Computed values

Compound, Symmetry, Case, Theory, Remark, Result, measured
Li2AgBi, F-43m, -, WC, -, "near-Fermi-level density of states (DOS, window half-width ≈ 0.2 eV) 0.066 states/eV per atom", -
SnTi2CGe2, P3m1, -, LDA, -, "near-Fermi-level density of states (DOS, window half-width ≈ 0.2 eV) 0.572 states/eV per atom", -
Ag2Cl3, R-3c, on the lattice of Ag2Br3, PBE+SOC, -, "near-Fermi-level density of states (DOS, window half-width ≈ 0.2 eV) 1.283 states/eV per atom", -
InCo4Fe2Si, R-3m, +3% biaxial strain parallel to (0001), GGA-PBE, doubtful, "near-Fermi-level density of states (DOS, window half-width ≈ 0.2 eV) 0.352 states/eV per atom; spin polarisation in the vicinity of the Fermi level 7.10 %", -
B20 PtAl, P213, -, GGA-PBE, doubtful, "near-Fermi-level density of states (DOS, window half-width ≈ 0.2 eV) 0.188 states/eV per atom", -
Be2PbGe2, P4/nmm, [100] axis strained uniaxially by +1.5%, PW91, "doubtful: the k-mesh, or the interpolation on it, may be too coarse", "near-Fermi-level density of states (DOS, window half-width ≈ 0.2 eV) 0.191 states/eV per atom", -
fcc copper, -, -, GGA-PBEsol, -, "near-Fermi-level density of states (DOS, window half-width ≈ 0.2 eV) 0.297 states/eV per atom; mean carrier speed at the Fermi energy 10.95 10⁵ m/s; G_Hill 59.35 GPa; E_VRH 159.4 GPa; elastic tensor component C11 208.8 GPa; elastic tensor component C44 93.23 GPa", "shear modulus 44 GPa (approximate value), Young's modulus 124 GPa (bulk), C11 168.4 GPa (fcc), C44 75.4 GPa (single crystal, 298 K, adiabatic)"
YZn, Pm-3m, on the lattice of LaZn, r²SCAN, -, "near-Fermi-level density of states (DOS, window half-width ≈ 0.2 eV) 0.874 states/eV per atom; mean carrier speed at the Fermi energy 4.227 10⁵ m/s", -
MnCoNiAl, P4mm, -, r²SCAN, -, "near-Fermi-level density of states (DOS, window half-width ≈ 0.2 eV) 0.347 states/eV per atom; mean carrier speed at the Fermi energy 4.567 10⁵ m/s; spin polarisation in the vicinity of the Fermi level 16.14 %; maximum atom-resolved spin moment 3.456 μ_B", -
ordered Ta0.5Nb0.5C, P-6m2, sheared by +4.5% between the [11-20] and [1-100] axes, rev-vdW-DF2, -, "near-Fermi-level density of states (DOS, window half-width ≈ 0.2 eV) 0.809 states/eV per atom; mean carrier speed at the Fermi energy 3.435 10⁵ m/s", -
ordered TaW0.5Mo0.5C2, Amm2, +3% biaxial strain parallel to (010), RPBE, -, "near-Fermi-level density of states (DOS, window half-width ≈ 0.2 eV) 0.629 states/eV per atom", -
Ni2GeSi, P21/m, -, r²SCAN+rVV10, -, "near-Fermi-level density of states (DOS, window half-width ≈ 0.2 eV) 0.284 states/eV per atom", -
HfTi2N3, I4/mmm, -, PW91, -, "near-Fermi-level density of states (DOS, window half-width ≈ 0.2 eV) 0.377 states/eV per atom", -
GST124, R-3m, -0.5% biaxial strain parallel to (0001), GGA-PBEsol, doubtful, "near-Fermi-level density of states (DOS, window half-width ≈ 0.2 eV) 0.325 states/eV per atom", -
Nb2TiN3, I4/mmm, on the lattice of Hf2TiN3, GGA-PBE, -, "near-Fermi-level density of states (DOS, window half-width ≈ 0.2 eV) 0.505 states/eV per atom", -
NbZrPb2O6, I4mm, -, LAK, -, "near-Fermi-level density of states (DOS, window half-width ≈ 0.2 eV) 0.264 states/eV per atom", -
SnCuNi2, F-43m, at 8 GPa, LDA, -, "near-Fermi-level density of states (DOS, window half-width ≈ 0.2 eV) 0.537 states/eV per atom; mean carrier speed at the Fermi energy 6.334 10⁵ m/s", -
NbVSe5, Cm, -, WC, -, "near-Fermi-level density of states (DOS, window half-width ≈ 0.2 eV) 0.433 states/eV per atom; spin polarisation in the vicinity of the Fermi level 39.33 %; maximum atom-resolved spin moment 1.008 μ_B", -
copper(III) oxide, Pn-3m, in the unit cell of Ag2O3, TPSS, -, "near-Fermi-level density of states (DOS, window half-width ≈ 0.2 eV) 1.134 states/eV per atom; maximum atom-resolved spin moment 0.000 μ_B", -
SnCuAg2, Pmn2_1, at 20 GPa, PW91, -, "near-Fermi-level density of states (DOS, window half-width ≈ 0.2 eV) 0.220 states/eV per atom", -
ordered RuCl1.5Br1.5, Amm2, "(001) biaxial strain, ε∥ = +2.4%, ε⊥ = 0", rVV10, -, "near-Fermi-level density of states (DOS, window half-width ≈ 0.2 eV) 0.810 states/eV per atom; total energy per atom referenced to zero strain 5.891 meV atom⁻¹; average in-plane stress (tensile positive) 1.380 GPa", -
PdNiMn2Sb2, R3m, -, RPBE, -, "near-Fermi-level density of states (DOS, window half-width ≈ 0.2 eV) 0.265 states/eV per atom; spin polarisation in the vicinity of the Fermi level 76.16 %; maximum atom-resolved spin moment 3.804 μ_B", -
NiFeB2, I-4m2, -, GGA-PBE, -, "near-Fermi-level density of states (DOS, window half-width ≈ 0.2 eV) 0.540 states/eV per atom; spin polarisation in the vicinity of the Fermi level -28.53 %; maximum atom-resolved spin moment 1.198 μ_B", -
molybdenum phosphide, P-6m2, [11-20] axis strained uniaxially by +1.6%, r²SCAN, -, "near-Fermi-level density of states (DOS, window half-width ≈ 0.2 eV) 0.395 states/eV per atom; mean carrier speed at the Fermi energy 6.152 10⁵ m/s", -